*Al(CH3CH(CH2)CH3)2Cl → *Al(CH3CH(CH2)CH3)Cl + *CH3CH(CH2)CH3 over γ-TiAl(110) (Al-terminated) was studied in rev-vdW-DF2 (remark: this method puts whole depositions too far uphill), where its ΔE_rxn (species adsorbed separately) equals -0.09 eV.
an additional C atom in a-Ta4N5 (in one cell, at the most stable site, with nearby atoms Ta 2.10, Ta 2.15, Ta 2.19, Ta 2.22, Ta 2.26 Å away, without zero-point energy) was studied in r2SCAN meta-GGA (remark: not checked against measurements; the glass itself settled at a site, which makes this unsure; a learned potential made the glass), where its solution energy at the most stable site (per atom, from diamond) equals 0.37 eV.
Within r2SCAN meta-GGA, oxygen vacancy in TiN(001)/a-ZrO2/TiN(001) stack with 5.2 extra O atoms per nm² (in amorphous ZrO2, 5.9 Å from the outermost electrode layer at interface 2, site with 4 Zr nearest neighbours, areal density 8.6×10¹³ cm⁻²) (remark: one site in one model) is found to have a charge state q(EF = EF,electrode) of 2 e, a defect-to-electrode electron transfer (Bader charge analysis) of 0.69 and a shortest distance between Zr atoms across the vacancy of 3.68 Å.
An N atom (bonded to 2 C and Zr; accepting an H bond from O; one of 3 alike) of intact adsorbed Zr(NMe2)4 on amorphous InGaZnO4 with 6.9 OH per nm² (coverage 0.86 per nm²) was studied in HSE06 ΔSCF on r²SCAN+rVV10 geometries (remark: not checked against measurements; one small patch, and a learned potential made the glass; the surface is metastable, as it has a lower form; at best metastable, as a reacted form is lower), where its N 1s binding energy shift with respect to N bound to 2 C and one Zr in gas-phase TDMAZr equals -0.15 eV.